DFT results

PBEsol on HSE06 geometries run on c-silicon, substitutional Cd dopant (CdSi), charge -1, spin 1/2, about Cs symmetry, nucleus: Si with 4 Si at 2.35 to 2.36 Å, 6.07 Å from the atom with the most spin, mean of 2 alike (remark: sensitive to the k-mesh; the isotropic part lacks core polarization) finished: isotropic ²⁹Si hyperfine coupling a = -8.50 MHz, axial ²⁹Si hyperfine coupling b (A∥ = a + 2b) = -3.47 MHz